Calculated properties

Q: What does r²SCAN give for the (0 0 1) facet of GdAlO3 (space group Imma) (terminated by a half layer of O, with O beneath, from the bulk band edges)?
A: The ionization energy is 7.2 eV.

Q: What does r²SCAN give for the (21-34) surface of La6SbO12 (space group R-3) (ending in 2 O over La6SbO8)?
A: The surface energy is 0.9 J/m2.

Task: estimate the r2SCAN with HSE06 band edges result for an oxygen-for-germanium substitution (O_Ge) in zinc-blende GeSi (space group F-43m) (at the chemical potential limit most favorable to the defect).
Answer: formation energy with Fermi level at valence band top (charge 0) 3.82 eV, formation energy with Fermi level at valence band top (charge -2) 5.35 eV, formation energy with Fermi level at valence band top (charge -3) 6.78 eV and formation energy with Fermi level at valence band top (charge -4) 8.28 eV

Task: estimate the r2SCAN with HSE06 band edges result for a vanadium-for-molybdenum substitution in Rb2MoO2F4 (space group Ama2).
Answer: emission width at 300 K (electron capture at charge 0) 0.79 eV

Q: What does r²SCAN give for the (2 1 0) facet of cubic perovskite CsSrF3 (terminated by a half layer of CsF, with SrF2 beneath)?
A: The outer atoms move out from slab middle (Cs) is -0.36 Å and the outer atoms move out from slab middle (F) is -0.46 Å.

Q: What does r²SCAN give for the (1 0 0) facet of Ba3Er2Cu2PtO10 (space group C2/m) (ErO2-terminated, with O beneath) (remark: 4f moments left out)?
A: The moment within spheres of topmost atoms (Cu) is 0.58 μB.

Q: What does HSE give for a random substitutional alloy of Gd0.5Y0.5NbO4 (space group C2/c)?
A: The theoretical band gap is 5.2 eV.

Q: What does r²SCAN give for the (1 0 1) facet of Ho3Al2 (space group P42/mnm) (Ho-terminated, with Al beneath)?
A: The tensile surface stress averaged over directions is 0.9 N/m.